Mo2Re2H3 (Pbam) by r2SCAN -> net magnetic moment μ 0.0 μ_B/atom
monoclinic FeYSr$_3$N$_4$ (P2$_1$/m) by r2SCAN (remark: the magnetic order is undecided) -> net magnetic moment μ 0.0 μ_B/atom
Cu2IrO4 (P2/m) by r2SCAN -> net magnetic moment μ 0.1 μ_B/atom
monoclinic V$_2$SnO$_5$ (C2/c) by r²SCAN+U -> net magnetic moment μ 0.0 μ_B/atom
CsAu (I41md) by r2SCAN -> net magnetic moment μ 0.0 μ_B/atom
orthorhombic MoBi$_2$O$_5$ (Cmmm) by r²SCAN+rVV10 -> net magnetic moment μ 0.0 μ_B/atom
tetragonal WBaC$_2$ (I4/mmm) by r²SCAN+rVV10 -> net magnetic moment μ 0.0 μ_B/atom
ScGaO2 (R-3m) by r2SCAN -> net magnetic moment μ 0.0 μ_B/atom